Q: What does r²SCAN give for a Ga vacancy near the interface of Al2O3 on GaN(0001) (0.8 Å into the GaN from interface 1, the Ga face, (0001), of GaN against Al2O3, at a site bonded to 3 N + 1 O) (remark: one site in one model; the defect moves or rebonds away from this site; includes a wider rearrangement of the stack; not converged with the cell's size; the same calculation in HSE06 missed its lab check)?
A: The defect transition level (+3/+2) above E$_{V}$ of GaN is 0.94 eV and the defect transition level (+2/-2) above E$_{V}$ of GaN is 1.06 eV.

Task: estimate the HSE result for a near-interface Ga dangling bond with three N back-bonds at SiO$_{2}$/GaN(1$\bar{1}$00) (0.7 Å into the GaN from interface 2) (remark: one site in one model; one charge is only metastable; this method failed its lab check on Si and SiC).
Answer: defect transition level (0/-1) above E$_{V}$ of GaN 3.79 eV, E$_{CBM}$(GaN) − ε(0/-1) -0.58 eV, 0/-1 trap level above the valence band edge of amorphous SiO$_{2}$ 5.06 eV and trap depth below the conduction band of amorphous SiO$_{2}$, 0/-1 transition 2.42 eV